First-principles data

- clean α-Al2O3(0001) surface, surface Al atom (bonded to 3 O, and to F of the adsorbate; 0.2 Å above the adsorbate-free surface's top heavy atom) beside reacted SiMe3F (split into C2H6FSi (on Al and O) and CH3 (on Al)), coverage 0.73 per nm²: HSE06 ΔSCF on r2SCAN+rVV10 geometries (remark: its lab check passed, but had no case like this; its calibration, in a metal, may not carry over; other products may be lower) core-level Al 2p3/2 binding energy (from the vacuum level of the adsorbate-free surface, calibrated to one measured line) 78.91 eV